Simulation summary

r²SCAN+rVV10 gives YRbS2(0001) surface [#166] (terminated by half a layer of Rb over S, from the bulk band edges) an electron affinity χ of -0.8 eV. r²SCAN+rVV10 predicts that C18H32MnN2O8P2(001) surface [#2] (terminated by H (out of HPO) over N (out of H2N), C, H (out of C3H3), C, CH, C, C and 2 H, from the bulk band edges) has an electron affinity χ of 3.5 eV. HSE06 hybrid DFT predicts that cubic holmium oxide(111) surface (terminated by 3 O over 3 O and 3 O, from the bulk band edges) (remark: 4f levels left out) has an electron affinity χ of 1.4 eV. HSE06 hybrid DFT gives Cr10BaS16(010) surface [#2] (terminated by 2 S over 2 Cr, from the bulk band edges) an electron affinity χ of 5.1 eV. HSE06 hybrid DFT predicts that strontium gallate(010) surface [#40] (terminated by Sr2O2 over Ga2O2, from the bulk band edges) has an electron affinity χ of 1.9 eV. HSE06 hybrid DFT predicts that double perovskite OsYSr2O6(010) surface (terminated by O over O and Sr, from the bulk band edges) has an electron affinity χ of 3.4 eV. r2SCAN meta-GGA predicts that the (10-10) surface of Ba3Si6O9N4 [P3] (ending in O over SiO, from the bulk band edges) has an electron affinity χ of 1.1 eV. r²SCAN+U predicts that manganese tetraborate(110) surface [#63] (terminated by B over O, from the bulk band edges) has an electron affinity χ of 0.7 eV. r2SCAN meta-GGA predicts that orthorhombic perovskite calcium hafnate(010) surface (terminated by O over Hf, from the bulk band edges) has an electron affinity χ of 1.3 eV. HSE06 hybrid DFT gives the (100) surface of Na5MnO4 [Pmn21] (ending in NaMnO2 over Na, from the bulk band edges) an electron affinity χ of 1.5 eV. HSE06 hybrid DFT gives olivine-type Mg2GeS4(201) surface (terminated by S (out of 3 S) over half a layer of Mg, MgS, 2 S (out of 3 S) and Ge, from the bulk band edges) an electron affinity χ of 3.4 eV. HSE06 hybrid DFT gives Sn2TiO4(100) surface [#135] (terminated by Sn (out of SnO2) over 2 O (out of SnO2) and Sn, from the bulk band edges) an electron affinity χ of 2.8 eV.